Calculated properties

When the (101) surface of Hf3Ru2Ir in P4/mmm (9.2 Å film) is calculated with HSEsol, the calculated E_gap is 0.00 eV. When Ga2Hf2Pt in C2/m is calculated with r2SCAN meta-GGA, the volume per atom is 17.9 Å^3/atom. We ran DFT-LDA on CuSe2Cl in P21/c and found that its hole eff. mass (directional harmonic avg.) is 1.159 mₑ. We ran r2SCAN+SOC on aluminum replacing zinc (Al_Zn) in La2Rh3Zn in R-3m (sublattice concentration 1/4) and found that its DOS near EF (about ±0.4 eV) is 0.433 states/eV per atom. When a (100)-oriented surface of ordered In0.5Al0.5Se in P-1 (9.9 Å slab) is calculated with DFT (PBEsol), the specific surface energy is 0.49 J/m². When Al3As2InSb2 in P3m1 is calculated with WC, the calculated occupied-unoccupied gap is 0.000 eV. We ran HISS on a neutral tin monovacancy (V_Sn) (site 1 of 2) in Se10Sn4Ti in P-3m1 (supercell of 45 atoms) (remark: doubtful: the cell's symmetry or starting geometry may have kept it from a lower structure) and found that its calculated occupied-unoccupied gap is 0.029 eV. We ran HSE06 hybrid DFT on neutral interstitial hydrogen (H_i) in BiCu3S4 in I-42m (32-atom simulation cell, with respect to the elemental phases) (remark: doubtful: it includes the strain energy of another functional's geometry) and found that its defect formation energy is -0.04 eV.